DFT results

DFT (r2SCAN) predicts that delta′-Al₃Li(111) (Pm3̄m) has a γ_surf of 0.81 J/m^2.
DFT (r2SCAN) gives hexagonal intermetallic LiYGa₄ (P6̄m2) a mass per unit volume of 5.63 g/cc, a formation energy with respect to competing phases of -37 meV/atom, a cohesive energy of the solid of 3.41 eV atom⁻¹ and a D(E_F) of 0.07 per eV per atom.
DFT (r2SCAN) predicts that the (001) surface of U5O4S5 (I4/mmm) has a γ_surf of 0.50 J/m^2.
DFT (r2SCAN) predicts that BaPdIn6 (P4/mmm) has an atomic volume of 26.6 Å^3/atom.
DFT (r2SCAN) predicts that Sm8Pd7GaSb16 (I-4m2) (no spin) has a mass per unit volume of 8.50 g/cc and a D(E_F) of 0.466 per eV per atom.
DFT (r2SCAN) gives the (061) surface of Ba2YGaTe5 (Cmc21) (remark: perhaps lowered by a distortion) a γ_surf of 0.47 J/m^2.
DFT (r2SCAN) predicts that inverse perovskite LiSrH3 (Pm-3m) has a r2SCAN-calculated ε_inf of 4.28.
DFT (r2SCAN) gives Sc5Ga3 (C2/m) (remark: the magnetic order is undecided) a magnetic moment per atom of 0.04 μ_B/atom.
r²SCAN+rVV10 gives tetragonal HfTaSi (hafnium tantalum silicide) (I4/mmm) an equilibrium crystal shape (ECS) elongation of 1, a flatness of the crystal's equilibrium form of 1.05, a Wulff area fraction of the main facet family of 48 %, an area-averaged γ of the equilibrium crystal shape (ECS) of 2.57 J/m^2, a formation energy at a particle size of 5 nm of -0.354 eV atom⁻¹ and a Wadell sphericity of the Wulff polyhedron of 0.94.
r²SCAN+rVV10, averaged at 300 K gives LN-type SnZnO₃ an average effective mass of holes of 3.38 m_0.
DFT (r2SCAN) predicts that orthorhombic intermetallic Gd₂Cu₂Tl (Cmmm) has an atomic volume of 22.0 Å^3/atom.
DD-RSH-CAM with spin-orbit coupling gives tetragonal AgZn₂AlO₄ (silver zinc aluminum oxide) (I4̄2m) a theoretical VBM–CBM gap of 3.23 eV.
DFT (r2SCAN) predicts that cubic AlCr₄S₈ (aluminum chromium sulfide) (F4̄3m) has a magnetic moment per atom of 0.85 μ_B/atom.
DD-r²SCANH gives monoclinic MgP₄ (magnesium phosphide) (P2₁/c) a DD-r2SCANH minimum direct gap minus fundamental gap of 0.13 eV.
DFT (r2SCAN) predicts that tetragonal Ti₃Zr₄Pb₈SiO₂₄(110) (I4mm) has a γ_surf of 0.84 J/m^2.
DFT (r2SCAN) gives Ga4TeSe3 (Cm) a bulk modulus B of 20 GPa.
r²SCAN+rVV10 gives YScS2 (R-3m) an atomic volume of 19.2 Å^3/atom.
r²SCAN+rVV10 gives InAlSb2 (I-42d) a shear modulus G of 27 GPa and a tensile modulus of 69 GPa.
r²SCAN+rVV10 predicts that Hg8Cd7RhTe8Se8 (P1) has a mass per unit volume of 6.91 g/cc, a formation energy with respect to competing phases of 107 meV/atom, a cohesive energy of the solid of 2.29 eV atom⁻¹ and a D(E_F) of 0.00 per eV per atom.
r²SCAN+rVV10 gives rhombohedral La₂SbI₂ (R3̄m) (orbitals: I La Sb) an I s fraction of N(E_F) for the isolated layer of 0.00 %, a relative I p orbital weight at the Fermi energy of a free-standing single layer of 5 %, a La s fraction of N(E_F) for the isolated layer of 0.00 %, a La d-orbital character of the states at E_F in the freestanding monolayer of 77 %, a relative La f contribution to the DOS at the Fermi level of the freestanding monolayer of 12 % and a Sb s fraction of N(E_F) for the isolated layer of 0.00 %.
an optimally tuned hybrid (PBE-based, with a spin-orbit correction) gives tetragonal VLaO₄ a theoretical energy difference ΔE_g between the smallest direct and fundamental band gaps using the optimally tuned (OT) hybrid of 0.03 eV.
HSE06+D3 gives tetragonal CuHg₂InSe₄ (copper mercury indium selenide) (I4̄2m) a theoretical minimum direct energy gap of 0.37 eV, a bandgap calculated with spin–orbit coupling (SOC) of 0.27 eV, a mass per unit volume of 7.19 g/cc and a formation energy with respect to competing phases of 4 meV/atom.
DFT (r2SCAN) gives Ti4SnN3 (P63/mmc) a mass per unit volume of 6.19 g/cc, a cohesive energy of the solid of 6.09 eV atom⁻¹ and a D(E_F) of 0.501 per eV per atom.
r²SCAN+rVV10 gives rock-salt LaSe (Fm-3m) a mass per unit volume of 6.44 g/cc, a formation energy with respect to competing phases of -128 meV/atom, a cohesive energy of the solid of 5.74 eV atom⁻¹ and a D(E_F) of 0.62 per eV per atom. When it is measured, the cohesive energy is 1062 kJ/mol (extrapolated to 0 K from high temperature, Knudsen effusion mass spectrometry).